Computed values

We ran DD-RSH-CAM on interstitial platinum (Pt_i) in alpha-trisilicon tetranitride (remark: a lower state may be missing; a charge may not be stable; a further charge may be stable; the carriers may be the host's own; this method missed its lab check) and found that its most positive thermodynamically stable charge state is 3 e.

When AlHF2 adsorbed on Mo(110) is calculated with RPBE//rev-vdW-DF2 (remark: the same calculation in rev-vdW-DF2 missed its lab check; a bond is so stretched that an adsorbate may be little more than its pieces), the chemisorption or physisorption energy (negative if bound) is -1.88 eV and the formation energy E_f with respect to solid aluminum and gaseous HF and H2 is -3.96 eV.

We ran r2SCAN meta-GGA on an O atom (bonded to 2 Ga and 2 Zn; 3.14 Å from the defect) at an O vacancy holding two H (charge +2; as one H on metal and a hydroxyl; the missing O was bonded to 2 In and 1 Ga; nearest metals In at 2.1 Å, In at 2.4 Å, Ga at 2.4 Å, Ga at 3.2 Å and Zn at 3.5 Å) in amorphous In-Ga-Zn oxide (In:Ga:Zn = 3:1:2) (remark: such values missed their lab check; a learned potential made the glass) and found that its ¹⁷O NMR quadrupolar coupling parameter C_Q is -3.07 MHz and its quadrupolar asymmetry is 0.59.

We ran ωB97X-D3(BJ) on gaseous Al(C5Me5)⁺ (doublet, cation of: (pentamethylcyclopentadienyl)aluminium) and found that its zero-point energy is 6.119 eV.

When H interstitial in amorphous In-Ga-Zn-O (In:Ga:Zn = 1:1:4) (mean over 3 sites with 1 In + 1 Zn around the hydroxyl's O) is calculated with HSE06 hybrid DFT (remark: a learned potential made the glass; not checked against measurements), the lowest single-hop barrier, charge +1, proton hopping to another O is 0.70 eV.

When a surface O atom (bonded to 3 Hf, and to Mg of the adsorbate; 1.2 Å below the adsorbate-free surface's top heavy atom) beside intact adsorbed MgCp2 on hydroxylated m-HfO2(-111) with terminal and bridging OH coverages of 2.3 and 2.3 nm⁻² (coverage 0.76 per nm²) is calculated with HSE06 ΔSCF on r2SCAN+rVV10 geometries (remark: its lab check passed, but had no case like this; partly dissociated, with a bond stretched by over 18%), the BE(O 1s) relative to E_vac of the surface prior to adsorption (single-line experimental calibration) is 534.94 eV and the O 1s chemical shift referenced to the substrate's own O 1s line is -0.25 eV.

When a Pca2_1 Hf0.5Zr0.5O2 (001) slab in vacuum (6 cation layers) (polar axis c, Hf and Zr in alternate planes, with 1 × (3 O replaced by 2 N) on each face per 26 Å² cell, faces named by its polarization as cut) is calculated with r2SCAN+rVV10 (remark: not checked against measurements; the film left that phase as it relaxed, and what it became depends on the search; rough, as the bare film leaves this phase), the substitution energy relative to the bare film per 3 O replaced with 2 N, with NH3 as reactant and H2O as product (negative if favourable) is 5.695 eV.

When a surface Ir atom (bonded to 9 Ir, and to N of the adsorbate; 1.0 Å below the adsorbate-free surface's top heavy atom; one of 2 alike) beside intact adsorbed Hf(NMe2)4 on Ir(111) with a quarter monolayer of O adsorbed at fcc hollows in a (2×2) pattern (coverage 0.98 per nm²) is calculated with r2SCAN ΔSCF on r2SCAN+rVV10 geometries (remark: its lab check passed, but had no case like this), the Ir 4f7/2 binding energy (referenced to the Fermi level, calibrated to one measured line) is 60.46 eV, the Ir 4f7/2 chemical shift referenced to the substrate's own Ir 4f7/2 line is -0.35 eV, the initial-state contribution to the Ir 4f7/2 core-level shift relative to the substrate peak is -0.46 eV and the core-hole screening contribution to the Ir 4f7/2 BE shift relative to the substrate signal is 0.11 eV.

When an isolated neutral Zn–Tl atom pair (lowest electronic state found, relative to the separate atoms) is calculated with scalar-relativistic r2SCAN (remark: not checked against measurements; lacks spin-orbit coupling, which matters here), the interatomic potential energy U(r) at r = 1.1 Å is 129.6 eV, the interatomic potential energy U(r) at r = 1.2 Å is 82.45 eV, the interatomic potential energy U(r) at r = 1.3 Å is 52.95 eV, the interatomic potential energy U(r) at r = 1.4 Å is 34.36 eV, the interatomic potential energy U(r) at r = 1.5 Å is 22.36 eV and the interatomic potential energy U(r) at r = 1.6 Å is 14.47 eV.

We ran ωB97M-V//ωB97X-D3(BJ) on the gas-phase dissociative electron attachment e⁻ + Rh(iPr-amd) → Rh + iPr-amd⁻ (iPr-amd: N,N'-diisopropylacetamidinato) (remark: not checked against measurements; a ground state's spin is unsure; spin-contaminated; an atom's spin-orbit lowering may be too small) and found that its reaction threshold energy from thermochemistry at 0 K is 1.26 eV.

When an isolated pair of neutral Y and Xe atoms (lowest electronic state found, spin-unrestricted) is calculated with scalar-relativistic r2SCAN, the total spin squared ⟨S²⟩ at an interatomic distance of 2.4 Å is 1.24, the total spin squared ⟨S²⟩ at an interatomic distance of 2.6 Å is 1.26, the total spin squared ⟨S²⟩ at an interatomic distance of 2.8 Å is 1.26, the total spin squared ⟨S²⟩ at an interatomic distance of 3 Å is 1.26, the total spin squared ⟨S²⟩ at an interatomic distance of 3.25 Å is 1.24 and the total spin squared ⟨S²⟩ at an interatomic distance of 3.5 Å is 1.23.

We ran transition-state theory on optB88-vdW//r2SCAN+rVV10 on the reaction thiophene → C4H3S* + H* (by C-H scission) on clean (111) surface of copper (0.88 nm² cell, gas at 10 Pa) (remark: r2SCAN+rVV10 missed its lab check on sticking probabilities) and found that its Arrhenius activation energy Ea with the adsorbed state as initial state, T = 250 °C is 1.33 eV, its decadic logarithm of the rate coefficient in s⁻¹ for reaction out of the adsorbed state at 250 °C is -0.2, its lg(k_rev/s⁻¹), T = 250 °C is 4.7 and its log10 of the reactive sticking coefficient at 250 °C is -10.8.

When interstitial zinc (Zn_i) in 4H-carborundum in P6_3mc, hexagonal (with the pure elements as reservoirs) is calculated with r2SCAN with HSE06 band edges (remark: a lower state may be missing; not checked against measurements), the formation energy with the Fermi level at midgap is 6.39 eV and the thermodynamically stable charge state at EF = E_VBM + Eg/2 is 2 e.

We ran RPBE on r2SCAN geometries on Fe_W at the unstable stacking fault along the 1/2[11-1] slip path on (112) in wolfram (W) in Im-3m, cubic (remark: not checked against measurements) and found that its segregation energy at the site closest to the fault plane (negative = bound) is -0.584 eV.

When the etch step (*Si)(*SiH)2SiH + HF(g) → (*Si)(*SiH)SiHF + *SiH2 (HF breaking the Si-Si chain bond) on H-Si(110) surface with each top Si atom singly terminated (1.25 nm² cell) is calculated with HSE06-D3(BJ)//r2SCAN+rVV10 with a CCSD(T) cluster correction (remark: not checked against measurements), the energy of adsorption before reaction (negative = favourable) is -0.10 eV and the reaction energy from separated reactants to product is -0.19 eV.

When an In atom (bonded to 6 O; 3.44 Å from the defect) at an O vacancy holding one H (charge -1; as H on metal; the missing O was bonded to 2 Ga and 1 Zn; nearest metals Ga at 1.6 Å, Zn at 1.6 Å, Ga at 1.9 Å, Zn at 3.6 Å and Ga at 3.8 Å) in a-InGaZnO4 is calculated with r2SCAN meta-GGA (remark: such values missed their lab check, which had only other elements; a learned potential made the glass; metals trap two of the electrons, and in HSE06 such forms are almost never as stable as charge +1; includes a lasting rearrangement of the glass; the sign means little, as η is near 1), the indium-115 quadrupolar coupling C_Q is -225 MHz and the quadrupolar asymmetry is 0.94.

We ran r2SCAN-D4//ωB97X-D3(BJ) on the gas-phase EI fragmentation BiH3 + e⁻ → [BiH2]⁺ + H + 2e⁻ (remark: not checked against measurements) and found that its reaction threshold energy from thermochemistry at 0 K is 10.80 eV.

When a Zn atom (neighbours O at 2.06, 2.07, 2.10 and 2.22 Å; H at 1.72 Å; nearest metal Zn at 3.02 Å; 1.72 Å from the defect) at interstitial H (charge -1; as H on metal; nearest metals Zn at 1.7 Å, In at 2.0 Å, In at 3.0 Å, Zn at 3.1 Å and In at 3.5 Å) in amorphous In-Ga-Zn oxide (In:Ga:Zn = 5:1:3) is calculated with HSE06 ΔSCF on r2SCAN geometries (remark: not checked against measurements; a learned potential made the glass; usually not the lowest form at this charge; without the cell's charged background, about 0.2 eV higher per unit of positive charge), the Zn 2p core-level shift (CLS) from the mean Zn binding energy in the pristine film is -0.34 eV.

We ran r2SCAN meta-GGA on a Ga atom (bonded to 4 O; 3.30 Å from the defect) at an O vacancy holding one H (charge +1; as H on metal; the missing O was bonded to 2 Ga and 1 Zn; nearest metals Ga at 1.9 Å, Ga at 2.0 Å, Ga at 3.2 Å, Ga at 3.3 Å and Zn at 3.5 Å) in amorphous ternary oxide containing gallium and zinc in a mole ratio of 5 to 1 (remark: such values missed their lab check; a learned potential made the glass) and found that its gallium-71 quadrupolar coupling C_Q is -16.6 MHz and its quadrupolar asymmetry is 0.78.

We ran harmonic transition-state theory on r2SCAN+rVV10//rev-vdW-DF2 on cleavage of bromine from surface-bound Al(CH3)Br2, with Al(CH3)Br and Br both staying adsorbed, on Al3Ta(110) terminated by aluminum (remark: the same calculation in rev-vdW-DF2 missed its lab check on barriers) and found that its log10 of the rate constant of the forward reaction in s⁻¹ at 200 °C is 7.4, its log10 of the rate constant of the forward reaction in s⁻¹ at 300 °C is 8.3, its log10 of the rate constant of the forward reaction in s⁻¹ at 400 °C is 8.9, its common logarithm of the rate constant of the back reaction in s⁻¹ per site, at 300 °C and unit coverages is 11.5 and its log10 of the reactive sticking coefficient at 300 °C is 0.0.

When tetragonal ZrO2:Mg,Nb (P42/nmc, 3.12% Mg and 6.25% Nb relative to all cations) (stress-free, one quasi-random Zr29Nb2MgO64 cell) is calculated with r2SCAN+rVV10, the density is 6.019 g/cm3 and the effective polar phonon frequency ω_eff is 203 cm^-1.

When the ligand transfer F* + SiCl2(CH3)2 → Cl* + SiFCl(CH3)2, which hands Cl to a top Si atom (originally bonded to 3 O and 1 F) on amorphous SiO2 with 4.1 F per nm² (1.45 nm² cell) is calculated with transition-state theory on r2SCAN+rVV10 (remark: this method missed its lab check on barriers; one patch of a glass that a learned potential made), the log10 r (r in s⁻¹ per free site) from the gas phase at 1 Torr, 150 °C is -16.6, the log10 r (r in s⁻¹ per free site) from the gas phase at 1 Torr, 250 °C is -13.4, the log10 r (r in s⁻¹ per free site) from the gas phase at 1 Torr, 350 °C is -11.2, the lg(k/s⁻¹) at 150 °C, reactant already adsorbed is -10.6, the lg(k/s⁻¹) at 250 °C, reactant already adsorbed is -6.4 and the lg(k/s⁻¹) at 350 °C, reactant already adsorbed is -3.5.

We ran r2SCAN meta-GGA on a defect pair of an yttrium-site vacancy and a substitutional fluorine impurity at the oxygen site (V_Y–F_O) in cubic yttrium sesquioxide (in its lowest form at each charge) (remark: not checked against measurements) and found that its algebraically smallest eigenvalue of Pij, the elastic dipole tensor, in the -2 charge state with EF at the valence-band edge (positive if the crystal expands) is 5.2 eV, its intermediate principal value of the elastic dipole tensor (positive = expansive) for charge state -2, Fermi level at the VBM is 7.2 eV and its largest principal value of the elastic dipole tensor in charge state -2 with the Fermi level at the VBM (positive for lattice expansion) is 16.0 eV.

We ran RPBE on r2SCAN+rVV10 geometries on a shorted capacitor of wurtzite AlN (0001) between Cu(111) electrodes (8 cation planes thick, fcc Cu strained to fit the film, abrupt single-domain model) (remark: not checked against measurements) and found that its Ez in the film (+z along the out-of-plane polarization) is -2.1 MV/cm.

When the reaction Ge2H6(g) → GeH3* + GeH3* (dissociative adsorption) at two bonded surface atoms (bare Ge and bare Ge) on otherwise H-covered Si(110) (1.25 nm² cell) is calculated with HSE06-D3(BJ)//r2SCAN+rVV10 with a CCSD(T) cluster correction (remark: not checked against measurements; other bonds change too; the product isn't quite the equation's), the reaction energy relative to the separated reactants is -0.71 eV.

When a perovskite cell of 4 SrTiO3 units with co-substitution of 1 Sr by La and 1 Ti by Al (lowest arrangement found, (110) film clamped to the lattice of SrRuO3, space group P1) is calculated with DFT (PBEsol) (remark: not checked against measurements; for one orientation of the dopants), the energy cost of straining the stress-free cell is 11.4 meV per formula unit, the average in-plane stress (tensile positive) is 3.2 GPa and the ε_biaxial (positive in tension) is 1.04 %.

We ran HSE06 hybrid DFT on a substitutional germanium impurity at the sulfur site (Ge_S) in 2H-moly disulfide (with the pure elements as reservoirs) (remark: not checked against measurements) and found that its formation energy with the Fermi level at midgap is 2.91 eV, its thermodynamically stable charge state at EF = E_VBM + Eg/2 is -1 e, its ΔEf(q = 0) with the Fermi energy at the VBM is 3.42 eV, its ΔEf(q = -1) with the Fermi energy at the VBM is 3.63 eV and its ΔEf(q = -2) with the Fermi energy at the VBM is 4.65 eV.

When a Ga atom (bonded to 4 O; 3.32 Å from the defect) at interstitial H (charge -1; as H on metal; nearest metals Ga at 1.5 Å, Ga at 3.0 Å, Ga at 3.1 Å, Ga at 3.1 Å and Ga at 3.2 Å) in a-Ga2O3 is calculated with r2SCAN meta-GGA (remark: such values missed their lab check; a learned potential made the glass; usually not the lowest form at this charge), the gallium-71 quadrupolar coupling C_Q is -13.9 MHz and the quadrupolar asymmetry is 0.59.

We ran r2SCAN+rVV10//rev-vdW-DF2 on Al(CH3)F on Al-terminated Al3Ti(110) (remark: the same calculation in rev-vdW-DF2 missed its lab check) and found that its formation energy (reference phases: Al(s), CH4(g), HF(g), H2(g)) is -2.04 eV.

We ran transition-state theory with Eckart tunneling on ωB97M-V//ωB97X-D3(BJ) on the gas-phase reaction Ru(C2H5)Cp(CO)2 + Si(NH2)4 → Ru(NHSi(NH2)3)Cp(CO)2 + C2H6 (second reactant: a molecular model of an amino group; surface modeled: silicon nitride) (remark: not checked against measurements; another of the model's groups binds in the highest saddle, which may lie too low) and found that its log10 of the per-collision reaction probability at 100 °C in the high-pressure limit is -29.4, its log10 of the per-collision reaction probability at 200 °C in the high-pressure limit is -24.8, its log10 of the per-collision reaction probability at 300 °C in the high-pressure limit is -21.7 and its log10 of the per-collision reaction probability at 400 °C in the high-pressure limit is -19.5.

When an O atom (neighbours In at 2.12 Å (which has 5 O), In at 2.15 Å (5 O), In at 2.27 Å (6 O), In at 2.40 Å (5 O); 2.55 Å from the defect) at interstitial H (charge -1; as H on metal; nearest metals In at 1.9 Å, In at 2.0 Å, In at 2.8 Å, In at 3.1 Å and In at 3.4 Å) in amorphous In-Ga-Zn oxide (In:Ga:Zn = 2:2:1) is calculated with r2SCAN meta-GGA (remark: such values missed their lab check; a learned potential made the glass; usually not the lowest form at this charge), the ¹⁷O NMR quadrupolar coupling parameter C_Q is 2.32 MHz and the quadrupolar asymmetry is 0.76.

When interstitial H near the interface of monoclinic ZrO2(001) on amorphous SiO2 (6.3 Å into the amorphous SiO2 from interface 1, bonded to 1 O at charge +1, bonded to 1 Si at charge -1) is calculated with HSE06 hybrid DFT (remark: one site in one model; a metastable level; this method missed its lab check; includes rebonding), the ΔQ (+1/0) is 4.6 amu^½ Å.